Computed values

r²SCAN+rVV10 run on rhombohedral Y4TeS2 in R-3m finished: density = 5.11 g/cc, formation energy with respect to competing phases = 39 meV atom⁻¹, cohesive energy of the solid = 5.47 eV per atom, electronic DOS g(EF) = 0.33 per eV per atom
r²SCAN+rVV10 run on monoclinic KCuPdS5 in P21/m finished: density = 3.70 g/cc, formation energy with respect to competing phases = -28 meV atom⁻¹, cohesive energy of the solid = 3.65 eV per atom